DFT results

Bi3AgNa2S6 (space group No. 2), neutral Ag on the Na site, 24-atom cell
functional: GGA-PBE
calculated maximum bandgap in the neighbourhood of the Fermi energy: 0.786 eV
calculated highest occupied to lowest unoccupied eigenvalue gap: 0.786 eV

ordered Ga0.5Al0.5As (space group No. 156), substitutional Sn on the Al site (site 2 of 2), 1 in 8
functional: GGA-PBEsol
remark: doubtful
calculated maximum bandgap in the neighbourhood of the Fermi energy: 0.416 eV